Simulation summary

crystal & space group & system & functional & remark & result \\
\hline
EtCpH adsorbed on Ni-terminated δ-Ni2Si(100) (axes b < a < c) & - & EtCpH: 1-ethylcyclopentadiene & detailed balance with unit sticking on r²SCAN+rVV10//rev-vdW-DF2 & the same calculation in rev-vdW-DF2 missed its lab check on binding energies & log10 of the rate constant for desorption in s⁻¹ at 200 °C -7.2; log10 of the rate constant for desorption in s⁻¹ at 300 °C -2.7; log10 of the rate constant for desorption in s⁻¹ at 400 °C 0.4 \\
Si(100) 2×1 with both atoms of every dimer bearing one F & - & etch step (*Si)GeF3 + *Si-F → *Si + *Si + GeF4(g) (GeF4 leaving, with a neighbour's F; once the site has reacted with 2 F2; Ge in place of the reacting Si atom), surface area of 1.18 nm² per cell & r²SCAN+rVV10 & - & Ge-F separation at the saddle point (bond formed in the reaction) 1.75 Å; silicon-fluorine distance in the transition-state geometry, for the bond that breaks 2.48 Å; germanium-silicon distance in the transition-state geometry, for the bond that breaks 3.02 Å; lower bound on the imaginary frequency of the transition state 109 cm^-1 \\
gaseous dimethyl ether (Me2O) & - & O atom (bonded to 2 C), molecule in vacuo & RPBE ΔSCF on r²SCAN+rVV10 geometries & - & O 1s core ionization energy (vacuum-level reference, calibrated using one measured peak) 538.61 eV; shift in O 1s core ionisation energy relative to oxygen attached to 2 H in H2O gas -1.29 eV \\
amorphous 1:1:2 indium-gallium-zinc oxide & - & O atom (neighbours Ga at 1.88 Å (which has 4 O), Zn at 1.88 Å (3 O), Zn at 2.02 Å (4 O); 3.17 Å from the defect) at an O vacancy (charge +1; the missing O was bonded to 3 In and 1 Zn; nearest metals In at 2.0 Å, Zn at 2.0 Å, In at 2.4 Å, In at 2.8 Å and Zn at 3.7 Å) & HSE06 on r²SCAN geometries & not checked against measurements; a learned potential made the glass; this form is never the stable one in HSE06 & ¹⁷O isotropic hyperfine coupling constant -51.5 MHz; ¹⁷O hyperfine coupling Axx (smallest-magnitude principal value) -41.6 MHz; intermediate-magnitude principal value of the ¹⁷O hyperfine tensor -41.8 MHz; largest-magnitude principal value of the ¹⁷O hyperfine tensor -71.2 MHz \\
antiparallel bilayer of PtS2 on H-MoTe2 with its upper layer shifted 5/12 of the cell's long diagonal from AbA AcB stacking & - & sites lettered from the bottom, anions in capitals, strained to a common lattice, AbA BaC is at 1/3 & r²SCAN+rVV10 & not checked against measurements & total energy referenced to the AbA BaC-stacked structure 11.88 meV per unit cell; interlayer spacing d (between the facing atomic planes) 3.327 Å; electrostatic potential of the top vacuum region relative to the bottom one -250.6 mV \\
bulk crystalline ZnF2 & P42/mnm & etch reaction ZnF2(s) + 2 HCl(g) → ZnCl2(g) + 2 HF(g) & ωB97M-V//r²SCAN+rVV10 & only r2SCAN+rVV10 has a lab check's verdict & overall energy of reaction per atom etched 1.37 eV \\
gaseous TeMe2⁺ & - & doublet, cation of: dimethyltellurium & ωB97X-D3(BJ) & - & net Hirshfeld charge on the Te atom 0.69 e; net charge on each methyl ligand from Hirshfeld population analysis 0.15 e; Hirshfeld spin population ρ_spin(Te) 0.89; Hirshfeld spin population on each methyl ligand 0.06 \\
TiBr4 on the (101) face of low-cristobalite SiO2 bearing 4.9 single silanol groups per nm² & - & adsorbed without dissociation, 0.61/nm² & rev-vdW-DF2//r²SCAN+rVV10 & the same calculation in r2SCAN+rVV10 missed its lab check & E_ads (negative for stable adsorption) -0.53 eV \\
a-InGaZnO4:O_i & - & at a site where it rests at charge 0 as a peroxide ion, with O bonded to In at 2.12 Å, In at 2.16 Å, and O bonded to In at 2.11 Å & HSE06 & a learned potential made the glass; not checked against measurements, and a related check on crystals missed; the RPA puts such levels lower in energy; one site in one model & trap depth Ec − Et (0/2-) 1.07 eV \\
iron monoaluminide & Pm-3m, cubic & brittle cleavage parallel to the (110) crystallographic plane, cleaved between atomic layers 2.01 Å apart, each surface terminated by both Fe and Al & r2SCAN & a lower, probably false magnetic state was set aside & broken-bond density 70.1 per nm²; longitudinal stiffness coefficient C_nnnn along the plane normal n 387 GPa \\
NiAs-type scandium monotelluride & - & r2SCAN-relaxed structure & HSE06 & without dispersion, so weakly bound layers or chains may lie too far apart & average Fermi velocity 5.00 ×10⁵ m/s \\
the gas-phase abstraction TiCl4 + SiCl3 → TiCl3 + SiCl4 & - & - & r²SCAN-D4//ωB97X-D3(BJ) & the same calculation in ωB97M-V missed its lab check on transition metals' reaction enthalpies & H(products) − H(reactants) at 298 K -43.4 kJ/mol \\
TiCl4 on clean Ge(111)-(2×2) with adatoms and rest atoms & - & coverage 0.60 per nm², reacted: split into TiCl3 (on Ge) and Cl (on Ge), 1 Ti-Cl bond opened & rev-vdW-DF2//r²SCAN+rVV10 & the same calculation in r2SCAN+rVV10 missed its lab check; other products may be lower & E_ads for reactive adsorption from the gas phase (negative if exothermic) -0.70 eV \\
clean Ru(0001) surface & - & reaction HfCp(NMe2)3 → C11H22HfN3* + H* (by C-H scission; HfCp(NMe2)3 = (cyclopentadienyl)tris(dimethylamido)hafnium) at a full inhibitor layer of trichloro(propyl)silane (bound by Si(nPr)Cl3 → SiC3H7Cl* + 2 Cl*; 1.3 per nm²), A = 1.57 nm² per cell & optB88-vdW//r²SCAN+rVV10 & not checked against measurements; the inhibitors move aside, over an unknown barrier & TS energy relative to separated reactants -1.24 eV; ΔE‡ (from the adsorbed state) 1.16 eV; inhibitor-induced shift in transition-state energy (inhibited minus uninhibited surface, each at its best site) 0.93 eV; reaction energy with the products still adsorbed, referenced to the separated reactants -1.77 eV \\
the gas-phase dissociative electron attachment e⁻ + CCl2Br2 → CCl2Br + Br⁻ & - & - & r²SCAN-D4//ωB97X-D3(BJ) & not checked against measurements & thermodynamic energy threshold E_thr at 0 K -1.24 eV \\
the gas-phase dissociation SnOCl2 → SnOCl + Cl & - & - & CCSD(T)//ωB97X-D3(BJ) & not checked against measurements & bond dissociation energy at 0 K 2.94 eV \\